Calculated properties

With DFT (r2SCAN), we obtain for the (100) surface of forsterite (Mg2SiO4) (Pnma) an adsorption energy E_ads of H2O on a surface metal or metalloid cation of -1.34 eV, an adsorption energy E_ads of NH3 on a surface metal or metalloid cation of -1.42 eV and a relative energy of adsorption ΔE_ad(H2O) − ΔE_ad(NH3) at a surface metal or metalloid ion of 0.09 eV.
Calculations on the (1 1 1) surface of AlTeI (P21/c, #14) with r2SCAN+rVV10 yield an E_surf of 0.23 J/m^2.
Calculations on interstitial Cu in Zn2SnSiP4 (I-4) with the study of a defect (r2SCAN, against HSE06's band edges) yield a defect formation energy at mid-gap under the most favorable growth conditions of 1.39 eV and an energy to form the interstitial from its elemental reservoir at a mid-gap Fermi level of 1.39 eV.
With DFT (r2SCAN), we obtain for ScIn3N4 (Cm, #8) a donor level depth E_C − E_D (hydrogenic model) of 14.2 meV, a donor Bohr radius of 41.3 Å and a static relative permittivity ε_r screening a point charge of 12.2.
With a hydrogen-like model (on r2SCAN+rVV10's band mass), we obtain for Te on P's site in Ga2BiP (I-42d) (remark: a hydrogen-like estimate) an E_C − E_D (HSE06) of 0.00 eV and a HSE06 depth of the defect's deepest level from the nearer band edge of 0.00 eV.
Calculations on the (0001) surface of α-Ti (P63/mmc) (slab: large) with RPBE yield a ΔE_H (RPBE) of -0.99 eV, a ΔE_CH3* (RPBE) of -0.05 eV and a RPBE ΔΔE_ads (H − CH3) of -0.94 eV.
Calculations on Cd2SeS (Pna21, #33) with DFT (r2SCAN) yield a calculated smallest direct gap of 1.34 eV.
Calculations on BaOTe (P4/nmm, #129) (NSP calculation) with DFT (r2SCAN) yield an E_f of -1.73 eV per atom.